Computed values

We ran optB86b-vdW on CrNiSb$_2$ (P6$_3$/mmc, hexagonal) (remark: not the ground state) and found that its magnetic moment is 0.83 μB per atom.

When PNi$_2$GaO$_6$ (R3, rhombohedral) is calculated with vdW-DF-cx+U, the magnetic moment is 0.00 μB per atom.

When Co$_3$Al (R$\bar{3}$m, rhombohedral) is calculated with GGA-PBEsol, the magnetic moment is 0.91 μB per atom.

When MnFeZrGe2 (I-4m2) (at 3 GPa) is calculated with DFT-LDA, the magnetic moment is 0.67 μB per atom.

When cubic perovskite MnKCl$_3$ is calculated with DFT-LDA, the magnetic moment is 0.00 μB per atom.

When AlCu$_4$Ni$_2$ (R3m, rhombohedral) ((0001) in-plane biaxial strain of -0.8%) is calculated with HSE03, the magnetic moment is 0.17 μB per atom.

When Y3Co7Pt2 (R-3m) is calculated with DFT-LDA, the magnetic moment is 0.62 μB per atom.

We ran HSE on WCrPt6 (Pmm2) and found that its magnetic moment is 0.00 μB per atom.

When Ru$_2$MnMg (R$\bar{3}$m, rhombohedral) ((0001) in-plane biaxial strain of +3%) is calculated with GGA-PBEsol, the magnetic moment is 0.00 μB per atom.

When CaMn2P2 (I4/mmm) is calculated with r²SCAN, the magnetic moment is 0.60 μB per atom.

When RuLaBa$_2$O$_6$ (R$\bar{3}$, rhombohedral) (uniaxially strained by +0.8% along [1$\bar{1}$00]) is calculated with TASK, the magnetic moment is 0.30 μB per atom.

When BiGd$_2$O$_2$ (I4/mmm, tetragonal) ((001) in-plane biaxial strain of -2%) is calculated with GGA-PBEsol, the magnetic moment is 2.79 μB per atom.